First-principles data

[RPBE-D3//r²SCAN+rVV10] AlMe2Cl adsorbed on fluorinated α-Al2O3(0001), with 15.3 bridging F per nm², coverage 0.73 per nm², intact (remark: not checked against measurements): adsorption energy relative to half a free dimethylaluminium chloride molecule, [AlMe2Cl]2 = 0.20 eV
[vdW-DF2] AlMe3 adsorbed on bare θ-TaN(0001), ending in Ta, coverage 1.12 per nm², intact (remark: the same calculation in r2SCAN+rVV10 missed its lab check; the surface is metastable, as it has a lower form; at best metastable, as a reacted form is lower in r2SCAN+rVV10): energy of adsorption from one-half of an isolated hexamethyldialuminum molecule = -0.93 eV
[BEEF-vdW on rescaled rev-vdW-DF2 geometries] atomic H on the Ru/Si-terminated CsCl-type RuSi(110) surface, H coverage 1.4 atoms/nm², lowest-energy site (remark: the same calculation in rev-vdW-DF2 missed its lab check on pure metals): E_ads(H) vs. ½ H₂(g) (exothermic if < 0) = -0.05 eV
[RPBE-D3(0) on r²SCAN+rVV10 geometries] HCl/SiO₂ (single molecule on a pristine free-standing hexagonal bilayer) (remark: r2SCAN+rVV10 missed its lab check on the few such cases measured): physisorption energy E_phys (negative if exothermic) = -0.205 eV, energy in the potential well inside the pore with respect to the isolated gas species = 0.18 eV
[RPBE//r²SCAN+rVV10] H-terminated GaN(0001)-(2×2) with N adatoms, reaction InCH3(g) → InCH3* (adsorption of a growth species), A = 1.05 nm² per surface cell (remark: not checked against measurements; a bond of the slab itself opens): adsorption energy (negative values indicate binding) = -1.08 eV
[RPBE on rescaled rev-vdW-DF2 geometries] carbon atom adsorbed on the (110) surface of tungsten, C coverage 1.8 atoms/nm², lowest-energy site (remark: the same calculation in rev-vdW-DF2 missed its lab check on pure metals): energy change for decomposition of gaseous CH₄ into adsorbed C and 2 H₂(g) (negative if energy is released) = 1.15 eV
[r²SCAN+rVV10] AlMe3 adsorbed on the bare rhenium (0001) surface, associative (non-dissociative) adsorption at 0.95 nm⁻² (remark: this method missed its lab check): energy of adsorption from one-half of an isolated hexamethyldialuminum molecule = -1.63 eV
[ωB97M-V//r²SCAN+rVV10] AlMe3 adsorbed on Si0.5Ge0.5(100), with OH on each dimer's Si and H on its Ge, on alternate sides of the row, coverage 0.82 per nm², intact (remark: not checked against measurements; one random arrangement of the alloy; at best metastable, as a reacted form is lower in r2SCAN+rVV10): energy of adsorption from one-half of an isolated hexamethyldialuminum molecule = -0.95 eV
[HSE06-D3//r²SCAN+rVV10] AlMe2Cl adsorbed on Si(100)-(2×1), with one NH2 and one H on each dimer, and every NH2 on the same side of the row, associative (non-dissociative) adsorption at 0.85 nm⁻² (remark: not checked against measurements): adsorption energy relative to half a free dimethylaluminium chloride molecule, [AlMe2Cl]2 = -1.01 eV
[vdW-DF2] AlCl₃(ads) on clean Rh(111), associative (non-dissociative) adsorption at 1.01 nm⁻² (remark: the same calculation in r2SCAN+rVV10 missed its lab check; at best metastable, as a reacted form is lower in r2SCAN+rVV10): binding energy relative to ½ Al₂Cl₆ (negative = more stable than ½ Al₂Cl₆) = -0.90 eV
[rev-vdW-DF2//r²SCAN+rVV10] AlCl3 adsorbed on a free monolayer of WSe2, coverage 0.66 per nm², intact (remark: not checked against measurements): binding energy relative to ½ Al₂Cl₆ (negative = more stable than ½ Al₂Cl₆) = -0.06 eV
[rev-vdW-DF2//r²SCAN+rVV10] AlMe3 adsorbed on chlorinated rutile TiO2(110), with 2.6 terminal Cl and 2.6 bridging Cl per nm², associative (non-dissociative) adsorption at 0.87 nm⁻² (remark: not checked against measurements; depends on the slab's thickness; at best metastable, as a reacted form is lower in r2SCAN+rVV10): energy of adsorption from one-half of an isolated hexamethyldialuminum molecule = -0.49 eV
[RPBE-D3//r²SCAN+rVV10] AlMe2Cl adsorbed on fluorinated bixbyite In2O3(111), with 3.4 bridging F per nm², associative (non-dissociative) adsorption at 0.56 nm⁻² (remark: not checked against measurements; at best metastable, as a reacted form is lower in r2SCAN+rVV10): adsorption energy relative to half a free dimethylaluminium chloride molecule, [AlMe2Cl]2 = -1.24 eV
[RPBE-D3//r²SCAN+rVV10] AlMe3 adsorbed on AlN(0001), with OH on three in four of the top Al atoms and H2O on the rest, coverage 1.00 per nm², intact (remark: not checked against measurements; the slab has an unscreened polarization field; the surface is metastable, as it has a lower form): energy of adsorption from one-half of an isolated hexamethyldialuminum molecule = -0.60 eV
[HSE06-D3(BJ) on r²SCAN+rVV10 geometries] one HF molecule on free-standing nanoporous graphene (one C6 ring removed, 6 edge atoms each passivated by one H) (remark: r2SCAN+rVV10 missed its lab check on the few such cases measured): physisorption energy E_phys (negative if exothermic) = -0.171 eV
[r²SCAN+rVV10] AlMe3 adsorbed on hydroxylated rutile SnO2(110), with 4.7 terminal OH and 4.7 bridging OH per nm², associative (non-dissociative) adsorption at 0.78 nm⁻² (remark: not checked against measurements; depends on the slab's thickness; at best metastable, as a reacted form is lower in r2SCAN+rVV10): energy of adsorption from one-half of an isolated hexamethyldialuminum molecule = -0.76 eV
[ωB97M-V//r²SCAN+rVV10] AlCl₃ on Ge(100)-(2×1) with each dimer atom capped by a single Cl, associative (non-dissociative) adsorption at 0.78 nm⁻² (remark: not checked against measurements): binding energy relative to ½ Al₂Cl₆ (negative = more stable than ½ Al₂Cl₆) = -0.37 eV
[r²SCAN+rVV10 on rescaled rev-vdW-DF2 geometries] F adatom on the mixed Al/Ni-terminated NiAl(110) surface, F coverage 1.4 atoms/nm², lowest-energy site (remark: the same calculation in rev-vdW-DF2 missed its lab check on pure metals; has an imaginary mode, so a lower structure may lie near): adsorption energy (F taken from gaseous HF minus ½ H2, negative if exothermic) = -1.05 eV
[rev-vdW-DF2] fluorine atom adsorbed on the (100) surface of palladium, F coverage 1.6 atoms/nm², lowest-energy site (remark: this method missed its lab check on pure metals): adsorption energy (F taken from gaseous HF minus ½ H2, negative if exothermic) = 0.21 eV
[rev-vdW-DF2//r²SCAN+rVV10] AlMe3 adsorbed on bare 4H-SiC(11-20), associative (non-dissociative) adsorption at 0.93 nm⁻² (remark: the same calculation in r2SCAN+rVV10 missed its lab check): energy of adsorption from one-half of an isolated hexamethyldialuminum molecule = -2.52 eV
[rev-vdW-DF2] adsorbed AlCl₃ on clean TaC(100), associative (non-dissociative) adsorption at 0.78 nm⁻² (remark: the same calculation in r2SCAN+rVV10 missed its lab check): binding energy relative to ½ Al₂Cl₆ (negative = more stable than ½ Al₂Cl₆) = -2.02 eV
[rev-vdW-DF2//r²SCAN+rVV10] bare m-HfO₂(1̄11) with adsorbed BH₃, associative (non-dissociative) adsorption at 0.76 nm⁻² (remark: not checked against measurements): binding energy relative to ½ B₂H₆ (negative = more stable than ½ B₂H₆) = -1.14 eV
[r²SCAN+rVV10] InN(0001):H, reaction GaCH3(g) → GaCH3* (adsorption of a growth species), 0.75 ML H coverage, 1.30 nm² surface cell (remark: not checked against measurements): adsorption energy (negative values indicate binding) = -2.60 eV
[vdW-DF2] AlMe2Cl adsorbed on the bare TiN(100) surface, associative (non-dissociative) adsorption at 0.86 nm⁻² (remark: the same calculation in r2SCAN+rVV10 missed its lab check): adsorption energy relative to half a free dimethylaluminium chloride molecule, [AlMe2Cl]2 = -1.11 eV